Computed values

According to rev-vdW-DF2, *SiH₂F → *SiHF + *H on NiSi₂(111) (Si-terminated) (remark: not checked against measurements) has a reaction energy relative to isolated adsorbed species, without coadsorbate interactions of 0.05 eV. According to LAK ΔSCF on r2SCAN geometries, a Zn atom (neighbours O at 1.85, 1.88, 1.92 and 2.47 Å; nearest metal Ga at 2.94 Å; 3.18 Å from the defect) at interstitial H (charge +1; as a hydroxyl; nearest metals Ga at 2.4 Å, In at 2.7 Å, Zn at 2.9 Å, In at 2.9 Å and Zn at 3.2 Å) in InGaZnO₄ in a low-density amorphous state at 4.75 g/cm³ (remark: not checked against measurements; a learned potential made the glass; without the cell's charged background, about 0.2 eV higher per unit of positive charge) has a Zn 2p core-level shift (CLS) from the mean Zn binding energy in the pristine film of 0.52 eV. According to binary-encounter-Bethe (BEB) theory on Hartree-Fock orbitals with an ωB97M-V threshold, gaseous Co(SiH3)(CO) (name: carbonyl(silyl)cobalt) (remark: not checked against measurements; its ionization threshold is unsure; Hartree-Fock's electronic state may differ from DFT's) has a total ionization cross section at an incident electron energy of 70 eV of 10.5 Å², a total ionization cross section at an incident electron energy of 100 eV of 10.3 Å², a total ionization cross section at an incident electron energy of 200 eV of 8.43 Å², a total ionization cross section at an incident electron energy of 500 eV of 5.24 Å² and a total ionization cross section at an incident electron energy of 1000 eV of 3.29 Å². According to RPBE//rev-vdW-DF2, the TiSi₂ (110) surface [Fddd] (outer planes as cut: Si2/Ti2/Si2/Si2 at depths of 0.0/0.7/1.4/2.1 Å, axes: 4.8 × 8.3 × 8.5 Å) (remark: not checked against measurements) has an E_vac − EF of 4.0 eV. When TiSi2 (Fddd) is measured, the work function is 3.95 eV. According to DFT (r2SCAN), the F dopant at the O site of amorphous In-Zn-O with cation ratio In:Zn = 1:3 (fourfold oxygen site, bonds of 2.08, 2.11 and 2.35 Å to In and 2.15 Å to Zn before defect formation) (remark: a learned potential made the glass; not checked against measurements; one site in one model; in a larger cell the conduction band may take its electrons) has a trap depth Ec − Et (+/−) of -1.97 eV. According to hybrid DFT (HSE06), N on O's site in amorphous In-Ga-Zn oxide (In:Ga:Zn = 3:2:1) (at an O site originally bonded to Ga at 1.85 Å, Ga at 1.88 Å, In at 2.20 Å, Fermi level at the conduction band minimum, against ½N2 and ½O2) (remark: a learned potential made the glass; not checked against measurements, and a related check on crystals missed; a single hole may be bound too weakly; one site in one model) has an E_f (q = 0) of 4.54 eV. At the r2SCAN+rVV10 level, the reaction P=O + HF → P(F)-OH of one molecule with one P=O bond in BPSG with an atomic ratio B:P:Si = 3:2:14 (modeled as Si₂₈B₆P₄O₇₅) (at one 1.45 Å P=O bond of the attacked PO4 unit, selected for low transition-state energy, the doubly bonded O bound to 1 P) (remark: this method missed its lab check on reaction energies; the glass is a bond-switching model) shows a change in Gibbs free energy on reaction at 1 bar per gaseous species and 25 °C of 0.52 eV, a change in Gibbs free energy on reaction at 1 bar per gaseous species and 400 °C of 1.11 eV and a change in Gibbs free energy on reaction at 1 bar per gaseous species and 900 °C of 1.88 eV. At the DFT (r2SCAN) level, carbon-site bromine (Br(C)) in 4H-SiC (substitutional site 2b, coordination number 4 with Si ligands, mean bond length at the site 1.88 Å) (remark: this charge state isn't settled) shows a net atomic charge of Br from Bader analysis, defect charge state +3 of -0.90 e, a net atomic charge of Br from Bader analysis, defect charge state 0 of -0.82 e and a net atomic charge of Br from Bader analysis, defect charge state -1 of -0.82 e. According to ωB97M-V//r2SCAN+rVV10, the reaction Al* + 3 Hhfac(g) → Al vacancy holding 3 H + Al(hfac)3(g) at a top Al atom (originally bonded to 3 O) on clean surface of amorphous Al₂O₃ (1.11 nm^2 surface supercell) (remark: r2SCAN+rVV10 missed its lab check on which materials etch; one patch of a glass that a learned potential made) has an overall energy of reaction per atom etched of -4.17 eV. At the CCSD(T)//ωB97X-D3(BJ) level, the gas-phase dissociative ionization e⁻ + As(vinyl) → As⁺ + C2H3 + 2 e⁻ (remark: not checked against measurements; an atom's spin-orbit lowering may be too small) shows a thermochemical threshold at 0 K of 12.53 eV. At the r2SCAN+rVV10 level, a free-standing (010) film of 5 cation layers cut from polar orthorhombic (Pca21) Hf0.5Zr0.5O2 (polar axis c, Hf and Zr in alternate planes, bare) (remark: not checked against measurements) shows a ⟨dM–O⟩ for μ_2-O at the higher-E_vac surface of 2.03 Å, a mean Bader charge on O atoms coordinated to 2 cations on the higher-vacuum-level face of -1.26 e, a ⟨dM–O⟩ for μ_3-O at the higher-E_vac surface of 2.08 Å and a mean Bader charge on O atoms coordinated to 3 cations on the higher-vacuum-level face of -1.31 e. At the r2SCAN+rVV10 level, the reaction Si-O + HCl → Si-Cl + H-O of one molecule with one Si-O bond in organosilicate glass (SiCOH) with 25% of its bridges as Si-CH₂-Si (Si₃₂C₁₆O₄₈H₃₂ model) (single site chosen for a low-energy transition state: bond length 1.63 Å, Si under attack with 3 O and 1 C neighbors, departing O with 2 Si neighbors and a bond angle of 130°) (remark: this method missed its lab check on reaction energies; the glass is a bond-switching model; the attacked bond doesn't fully break) shows a ΔE_rxn (vs. free molecule + empty glass, negative = favourable) of 0.53 eV. At the PBEsol on HSE06 geometries level, an iron interstitial defect (Feᵢ) in α-quartz SiO₂ [P3₂21] (charge +2, spin 2, about C1 symmetry, nucleus: Si with 4 O at 1.60 to 1.68 Å, 3.6 Å from the atom with the most spin) shows a N↑ − N↓ in the atom's Voronoi cell of 0.003 electrons. According to vdW-DF2, hexafluoroacetylacetone (enol) adsorbed on TiN(111), with a full layer of NH in the places of the next N (adsorbed as the whole molecule, 1.08 per square nanometre) (remark: not checked against measurements; an idealized termination; a bond of the surface opens) has an energy of adsorption, negative when adsorption is favorable of -1.23 eV. At the hybrid DFT (HSE06) level, ZrO₂:Y,Si (P21/c monoclinic), Y on 6.25% and Si on 3.12% of cation sites, compensating vacancies on 1.56% of O sites (zero pressure, one Zr₂₉Y₂SiO₆₃ SQS) (remark: not checked against measurements) shows a mean electronic dielectric constant of 4.37. At the ωB97M-V//ωB97X-D3(BJ) level, the gas-phase reaction e + MoOF → MoO + F⁺ + 2e (remark: not checked against measurements) shows a thermochemical threshold at 0 K of 23.44 eV.